1. fully H-covered Si(111) surface (one terminal H per first-layer Si), gain peak (mostly the antisymmetric deformation of CH3 bonded to N; the lower in wavenumber of 2 such) in the infrared difference spectrum (after less before, reacting groups only, field normal to the surface, 20 cm-1 line width) of the step Si-H* + Hf(NEtMe)4 → Si-Hf(NEtMe)3* + HNEtMe, 1.2 nm² cell: r2SCAN+rVV10 (remark: not checked against measurements; this method's intensities are noisy on Si and Ge, and weak ones by twofold or more; the product may have lower forms) infrared intensity per cell of a single line as high as the gain peak 8.3 km/mol
2. α-cristobalite SiO2(101) with 4.9 single silanols per nm², gain peak (mostly the antisymmetric C-H stretch of CH3 bonded to O) in the infrared difference spectrum (after less before, reacting groups only, field normal to the surface, 20 cm-1 line width) of the step O-H* + SiPh(OMe)3 → O-SiPh(OMe)2* + MeOH, 1.6 nm² cell: r2SCAN+rVV10 (remark: not checked against measurements; the product may have lower forms) infrared intensity per cell of a single line as high as the gain peak 15 km/mol